Simulation summary

When an O atom (bonded to 1 In and 2 Ga; 2.62 Å from the defect) at an O vacancy holding one H (charge -1; as H on metal; the missing O was bonded to 1 In, 1 Ga and 1 Zn; nearest metals Ga at 1.8 Å, Zn at 2.1 Å, In at 2.3 Å, Zn at 2.9 Å and Zn at 3.2 Å) in low-density non-crystalline InGaZnO4 (mass density 5.24 g/cm³) is calculated with LAK on r²SCAN geometries (remark: such values missed their lab check; a learned potential made the glass; it may ionize in a larger cell; metals trap two of the electrons, and in HSE06 such forms are almost never as stable as charge +1), the electric quadrupole coupling constant C_Q of the O-17 nucleus is 5.45 MHz.